WO3 in Pbcm, +1.5% uniaxial strain along [100] by HSE06 => lattice constant a 3.960 Å, lattice constant b 7.614 Å, lattice constant c 7.413 Å, density 6.891 g/cm³, mean distance to the nearest neighbour 1.783 Å, shortest distance from O to its first shell of neighbours 1.737 Å; vs lab value: unstrained WO3 (monoclinic, P21/c): density 7.2 g/cm³
monoclinic SnMoS4 in No. 8 by r²SCAN+rVV10 => lattice constant a 11.94 Å, lattice constant b 3.375 Å, lattice constant c 6.192 Å, density 4.620 g/cm³, mean distance to the nearest neighbour 2.448 Å, β of the conventional cell 98.93 °
tetragonal IrAgCu2 in No. 123, at 10 GPa by r2SCAN => lattice constant a 2.695 Å, lattice constant c 7.150 Å, density 13.66 g/cm³, mean distance to the nearest neighbour 2.591 Å, shortest distance from Cu to its first shell of neighbours 2.570 Å, longest distance from Cu to its first shell of neighbours 2.695 Å
trigonal AlSiCN in No. 156 by r2SCAN => lattice constant a 3.089 Å, lattice constant c 5.020 Å, density 3.245 g/cm³, mean distance to the nearest neighbour 1.846 Å
monoclinic ordered In0.75Ga0.25Te0.5Se0.25S0.25 in No. 8 by r²SCAN+D3(BJ) => lattice constant a 17.91 Å, lattice constant b 4.061 Å, lattice constant c 7.021 Å, density 5.158 g/cm³, mean distance to the nearest neighbour 2.595 Å, β of the conventional cell 100.2 °
rhombohedral ordered In0.25Ga0.75P0.25As0.75 in No. 160, uniaxial strain ε = +3% along [1-100] by r2SCAN => lattice constant a 4.127 Å, lattice constant c 39.63 Å, density 5.037 g/cm³, mean distance to the nearest neighbour 2.463 Å, shortest distance from As to its first shell of neighbours 2.440 Å, longest distance from As to its first shell of neighbours 2.577 Å
Cs2K2CdP2 in R-3m by r2SCAN => lattice constant a 5.830 Å, lattice constant c 29.35 Å, density 2.990 g/cm³, mean distance to the nearest neighbour 3.053 Å
inverse perovskite Sc3AlN by r2SCAN => lattice constant a 4.404 Å, density 3.420 g/cm³, mean distance to the nearest neighbour 2.384 Å, mean distance from Al to its 12 nearest neighbours 3.114 Å; vs lab value: a = 4.4 Å (cubic)